initially bare anatase TiO2(001), after adsorbing 7.0 HF per nm² (1.28 nm² cell) was studied in r²SCAN+rVV10 (remark: a rebuilt layer, which a real surface needn't reach; the starting surface has a lower form), where its mean net atomic charge (Bader) before modification, surface O that gains 1 added H neighbors equals -1.10 e, its final-state mean Bader charge of surface oxygen bonded to 1 added H equals -1.16 e, its average initial length of the O–Ti back bonds left unbroken by the modification, for surface O atoms that bond to 1 added H equals 2.195 Å and its average length of the unbroken O–Ti back bonds after surface modification, for surface O atoms with 1 added H attached equals 1.863 Å.

initially bare α-Al2O3(1-102), after replacing 1.6 O per nm² by 2 F each (1.22 nm² cell) was studied in r²SCAN+rVV10 (remark: a rebuilt layer, which a real surface needn't reach), where its mean net atomic charge (Bader) before modification, surface Al that gains 1 added F neighbors equals 2.59 e, its final-state mean Bader charge of surface aluminum bonded to 1 added F equals 2.60 e, its average initial length of the Al–O back bonds left unbroken by the modification, for surface Al atoms that bond to 1 added F equals 1.909 Å and its average length of the unbroken Al–O back bonds after surface modification, for surface Al atoms with 1 added F attached equals 1.884 Å.

Within r²SCAN+rVV10, Ge(111) whose top Ge atoms each carry one H, after 1.6 O per nm² have adsorbed (1.25 nm² supercell) is found to have a mean net atomic charge (Bader) before modification, surface Ge that gains 1 added O neighbors of 0.31 e, a final-state mean Bader charge of surface germanium bonded to 1 added O of 0.64 e, a mean Ge–Ge back-bond length before modification, for back bonds that stay intact, surface Ge bonded to 1 of the added O of 2.438 Å and a mean bond distance from surface Ge carrying 1 added O to its back-bonded Ge neighbours, intact bonds, after modification of 2.441 Å.

Within r²SCAN+rVV10, initially bare tetragonal SrTiO3(001), SrO-ended, after replacing 9.9 O per nm² by S (1.21 nm² supercell) (remark: the slab may be too thin; this coverage is unstable against its neighbours, or a lower structure was missed) is found to have a mean net atomic charge (Bader) before modification, surface Sr that gains 2 added S neighbors of 1.63 e, a final-state mean Bader charge of surface strontium bonded to 2 added S of 1.60 e, an average initial length of the Sr–O back bonds left unbroken by the modification, for surface Sr atoms that bond to 2 added S of 2.724 Å and an average length of the unbroken Sr–O back bonds after surface modification, for surface Sr atoms with 2 added S attached of 2.833 Å.

Within r²SCAN+rVV10, initially unpassivated rhodium (111) surface with oxygen adsorbed to an areal density of 12.1 atoms/nm² (0.75 nm² supercell) (remark: a rebuilt layer, which a real surface needn't reach; r2SCAN+rVV10's magnetism here may be an artefact) is found to have a mean net atomic charge (Bader) before modification, surface Rh that gains 2 added O neighbors of -0.05 e, a final-state mean Bader charge of surface rhodium bonded to 2 added O of 0.47 e, a mean Rh–Rh back-bond length before modification, for back bonds that stay intact, surface Rh bonded to 2 of the added O of 2.668 Å and a mean bond distance from surface Rh carrying 2 added O to its back-bonded Rh neighbours, intact bonds, after modification of 2.676 Å.

Within r²SCAN+rVV10, AlN(10$\bar{1}$0) passivated by one OH on each outermost Al and one H on each outermost N, after replacing 4.3 OH per nm² by Br (0.93 nm² supercell) (remark: the starting surface has a lower form) is found to have a mean net atomic charge (Bader) before modification, surface Al that gains 1 added Br neighbors of 2.52 e, a final-state mean Bader charge of surface aluminum bonded to 1 added Br of 2.48 e, an average initial length of the Al–N back bonds left unbroken by the modification, for surface Al atoms that bond to 1 added Br of 1.893 Å and an average length of the unbroken Al–N back bonds after surface modification, for surface Al atoms with 1 added Br attached of 1.888 Å.

Within r²SCAN+rVV10, initially unpassivated iridium (100) surface with bromine adsorbed to an areal density of 13.6 atoms/nm² (1.18 nm² supercell) (remark: a rebuilt layer, which a real surface needn't reach) is found to have a mean net atomic charge (Bader) before modification, surface Ir that gains 1 added Br neighbors of -0.06 e, a final-state mean Bader charge of surface iridium bonded to 1 added Br of 0.10 e, a mean Ir–Ir back-bond length before modification, for back bonds that stay intact, surface Ir bonded to 1 of the added Br of 2.670 Å and a mean bond distance from surface Ir carrying 1 added Br to its back-bonded Ir neighbours, intact bonds, after modification of 2.676 Å.

Within r²SCAN+rVV10, initially unpassivated ruthenium (10$\bar{1}$0) surface with iodine adsorbed to an areal density of 1.1 atoms/nm² (0.92 nm² supercell) (remark: r2SCAN+rVV10's magnetism here may be an artefact) is found to have a mean net atomic charge (Bader) before modification, surface Ru that gains 1 added I neighbors of -0.04 e, a final-state mean Bader charge of surface ruthenium bonded to 1 added I of 0.02 e, a mean Ru–Ru back-bond length before modification, for back bonds that stay intact, surface Ru bonded to 1 of the added I of 2.627 Å and a mean bond distance from surface Ru carrying 1 added I to its back-bonded Ru neighbours, intact bonds, after modification of 2.647 Å.

Within r²SCAN+rVV10, initially bare Si$_{0.5}$Ge$_{0.5}$(100)-p(2×2) with buckled dimers after adsorption of 0.8 HF per nm² (1.23 nm² supercell) (remark: one random arrangement of the alloy) is found to have a mean net atomic charge (Bader) before modification, surface Ge that gains 1 added H neighbors of -0.03 e, a final-state mean Bader charge of surface germanium bonded to 1 added H of 0.09 e, an average initial length of the Ge–Si back bonds left unbroken by the modification, for surface Ge atoms that bond to 1 added H of 2.468 Å and an average length of the unbroken Ge–Si back bonds after surface modification, for surface Ge atoms with 1 added H attached of 2.424 Å.

initially bare VN(100) after substitution of 1.5 N per nm², each by 3 Cl (0.67 nm² supercell) was studied in r²SCAN+rVV10 (remark: its electronic state is in doubt), where its mean net atomic charge (Bader) before modification, surface V that gains 1 added Cl neighbors equals 1.70 e, its final-state mean Bader charge of surface vanadium bonded to 1 added Cl equals 1.70 e, its average initial length of the V–N back bonds left unbroken by the modification, for surface V atoms that bond to 1 added Cl equals 2.035 Å and its average length of the unbroken V–N back bonds after surface modification, for surface V atoms with 1 added Cl attached equals 2.067 Å.